1. ordered Ga0.8Al0.2Sb in I-4m2, tetragonal: DFT-PBEsol (remark: without LO-TO splitting) top zone-centre optical mode 329 cm^-1
2. Nb2GaAl3 in R-3m, at 9 GPa: DFT-r2SCAN (remark: without LO-TO splitting) top zone-centre optical mode 585 cm^-1
3. FeCoNi2 in P4/mmm, -1% biaxial strain in the (001) plane: DFT-PBEsol (remark: without LO-TO splitting) top zone-centre optical mode 297 cm^-1
4. Mg3CuS3Se in Cm, on the lattice of Mg3CdS3Se: PET-MAD-S 1.6 (machine-learned potential) (remark: without LO-TO splitting) top zone-centre optical mode 319 cm^-1
5. Au1 Cu1 Pd2 V6 in Amm2, orthorhombic, -3% uniaxial strain along [001]: SevenNet-0 (machine-learned potential) (remark: without LO-TO splitting) top zone-centre optical mode 318 cm^-1
6. PNO in I212121, +1.6% uniaxial strain along [100], other dimensions held: DFT-r2SCAN (remark: without LO-TO splitting) top zone-centre optical mode 1290 cm^-1
7. ordered Mg0.25Cd0.75Te in P3m1, trigonal, -1% uniaxial strain along [1-100]: MACE-MPA-0 (machine-learned potential) (remark: without LO-TO splitting) top zone-centre optical mode 238 cm^-1
8. Se2 Ti1 in P6_3mc, hexagonal: rVV10 (remark: without LO-TO splitting) top zone-centre optical mode 291 cm^-1
9. ordered Cd0.75Zn0.25Se0.75Te0.25 in Pm, monoclinic, -2.4% biaxial strain in the (010) plane, other dimensions held: PET-MAD-S 1.6 (machine-learned potential) (remark: without LO-TO splitting) top zone-centre optical mode 226 cm^-1
10. TiPtSi in Pnma: DFT-r2SCAN (remark: without LO-TO splitting) top zone-centre optical mode 450 cm^-1
11. Sn2 V2 Y1 in I4/mmm, tetragonal: DFT-PBEsol (remark: without LO-TO splitting) top zone-centre optical mode 271 cm^-1
12. Ag1 Au2 Ca1 Zn2 in P-3m1, trigonal: DFT-HSE06 (remark: without LO-TO splitting) top zone-centre optical mode 186 cm^-1